DFT results

compound & space group & functional & shear modulus (Hill average) [GPa] & Young's modulus (Hill average) [GPa] & elastic constant C11 [GPa] & elastic constant C12 [GPa] & elastic constant C44 [GPa] & Poisson's ratio (Hill average) \\
\hline
rubidium gold chloride (Rb₂AuCl) & Fm-3m & PET-OMat-S (machine-learned potential) & 6.07 & 15.78 & 30.27 & 4.62 & 3.48 & 0.300 \\